DFT results

Compound; Symmetry; System; Method; Remark; Result
cubic Mg2C; No. 225; under biaxial strain of -1.5% in the (001) plane; SevenNet-0+D3(BJ) (machine-learned potential); without LO-TO splitting; highest zone-center phonon frequency 552 cm⁻¹
MgCd2HgS2Se2; Pm; -; BLYP; doubtful; hole mass (harmonic mean over directions) 0.218 m_e
orthorhombic SrGa2Se2Te2; No. 66; -; HSE06; -; bulk modulus 28 GPa
monoclinic MgCdZn2S4; No. 8; -; MACE-MPA-0 (machine-learned potential); -; volume 22.3 Å³ per atom